{"compound": "BaFe2S3", "space_group": "Pm, monoclinic", "method": "r2SCAN meta-GGA", "electrons per atom (filled shells, Ba 5p)": 6.0, "band centre from the valence band top (filled shells, Ba 5p) [eV]": -13.26, "electrons per atom (filled shells, Fe 3d)": 6.5, "band centre from the valence band top (filled shells, Fe 3d) [eV]": -2.91, "electrons per atom (filled shells, S 3p)": 5.0, "band centre from the valence band top (filled shells, S 3p) [eV]": -3.20}
{"compound": "K3Sc2Se6U", "space_group": "C2/m, monoclinic", "method": "r2SCAN+rVV10", "electron density of states mass [m_e]": 1.1, "effective density of conduction states at 300 K [per cm³]": 3.1e+19, "distance to the next conduction band of its spin [eV]": 0.02, "hole mass [m_e]": 20, "hole density of states mass [m_e]": 15, "effective density of valence states at 300 K [per cm³]": 1.5e+21}
{"compound": "AgPPtS2", "space_group": "Cmc2_1, orthorhombic", "method": "r2SCAN shifted to the HSE06 gap", "computed onset above band gap [eV]": 0.44, "onset of direct absorption at 10 per μm [eV]": 1.63, "direct absorption at 589 nm [per μm]": 26, "efficiency of an ideal solar cell 0.5 μm thick by direct absorption [%]": 19.1}
{"compound": "As2CuSr", "space_group": "Cmcm, orthorhombic", "method": "r2SCAN meta-GGA", "volume [Å³ per atom]": 21.2}